Computed values

According to PET-MAD-S 1.6 (machine-learned potential), a neutral vacancy on the hafnium sublattice (7-fold site) in rhombohedral Hf2Te3 in R-3 (30-site supercell, μ_Te at the Te-rich limit) has a formation enthalpy of -1.14 eV.

According to MN15-L, cubic PtBiAs in P213 has an electronic DOS in a window of about ±0.4 eV centered on the Fermi energy of 0.246 states/eV per atom.

According to vdW-DF2, rhombohedral Cd4PdPtCu6 in R-3m has an electronic DOS in a window of about ±0.4 eV centered on the Fermi energy of 0.282 states/eV per atom.

According to r2SCAN, a (100) thin film of Sr2In2O5 (roughly 14 angstroms thick, using the ordered phase's crystallographic axes) has an ionization energy of 4.15 eV.

At the HSE06 level, monoclinic CaHOAt in C2/m shows a calculated band gap of 3.43 eV.

According to SevenNet-0 (machine-learned potential), rhombohedral ScAlInGaO6 in R3 has a formation energy from the elements of -2.48 eV per atom.

At the PBEsol level, a (001) thin film of RuInO4 (ca. 8 Å thick, in the ordered crystal's own setting, outermost O sites occupied by S) shows a nearest-neighbor distance averaged over all atoms of 1.979 Å, a thickness excluding van der Waals radii of 7.974 Å and a nearest-neighbor distance between a substituted site and the rest of the film of 2.184 Å.

According to r2SCAN+SOC, substitutional antimony on the bismuth site in cubic NiBi2 in Pa-3 (site fraction 1/16) has an electronic DOS in a window of about ±0.4 eV centered on the Fermi energy of 0.510 states/eV per atom.

At the PBEsol+SOC level, rhombohedral Mg5Ni3O8 in R-3m shows a largest on-site spin moment of 1.527 μ_B and a largest absolute orbital contribution to an atom's magnetic moment of 0.137 μ_B.

According to r2SCAN+SOC, substitutional tin on the silicon site in orthorhombic NiSi in Pmmn (site fraction 1/16) (remark: doubtful: it includes the strain energy of another functional's geometry) has a substitutional energy of 1.88 eV.

According to PBEsol, monoclinic Li2CuRhO4 in P2/m has an electronic DOS in a window of about ±0.4 eV centered on the Fermi energy of 0.465 states/eV per atom, a near-EF spin polarization of -2.30 % and a largest on-site spin moment of 0.328 μ_B.

At the PBEsol level, monoclinic Er2Zr2O7 in C2/m (remark: doubtful) shows a directionally averaged hole effective mass (harmonic mean) of 7.937 m₀.

According to r2SCAN, cubic MgZrPd2 in Fm-3m has an electronic DOS in a window of about ±0.2 eV centered on the Fermi energy of 0.609 states/eV per atom and an average Fermi velocity of 5.462 10⁵ m/s.

According to PBEsol, rhombohedral SrMg2Zn2In2 in R-3m has an incompressibility of 44 GPa.

According to optB88-vdW, substitutional arsenic on the silicon site (5-fold site) in tetragonal SrCuSi3 in I4mm (site fraction 1/27) (remark: doubtful: it includes the strain energy of another functional's geometry) has a substitutional energy of -0.08 eV.

According to r2SCAN+D3(BJ)-ATM, Sb substituting for Se in GaPSe4 in P-42c (1 in 32) has a cell spin magnetic moment of 1 μ_B and a largest on-site spin moment of 0.185 μ_B.

At the optB86b-vdW level, orthorhombic Cs2PdS2 in Immm (remark: doubtful: it includes the strain energy of another functional's geometry) shows a formation energy from the elements of -1.05 eV per atom.

At the PET-OMAD-S+D3(BJ) (machine-learned potential) level, rhombohedral In3Ga2P2Sb3 in R3m shows a lowest zone-center optical phonon frequency (negative if imaginary) of 24.30 cm⁻¹.

According to HISS+SOC, rhombohedral BaAg2Al in R-3m has a calculated band gap of 0.00 eV.

According to LDA, a neutral vacancy on the hafnium sublattice (7-fold site) in orthorhombic Hf2BN in Cmcm (32-atom simulation cell, with respect to the elemental phases) (remark: doubtful: it includes the strain energy of another functional's geometry) has a formation enthalpy of 4.96 eV.

At the PBEsol level, the (110) facet of orthorhombic KInSe in Cmcm (11.8-Å-thick slab) shows an ionization energy of 4.04 eV.

According to PBEsol, the (001) facet of monoclinic Gd2SCl4 in C2/c (10.3-Å-thick slab) has a magnetic moment per atom of 2.00 Bohr magnetons per atom.

According to PBEsol, a neutral silver-on-aluminum antisite in tetragonal MgAg6Al in P4/mmm (32-atom simulation cell, with respect to the elemental phases) has a formation enthalpy of 0.38 eV.

In experiments on ZnSe (phase not stated), the ionisation energy is 6.82 eV (photothreshold). According to HSEsol, the (11-20) facet of rhombohedral ZnSe in R3m (8.0-Å-thick slab) has an ionization energy of 6.48 eV.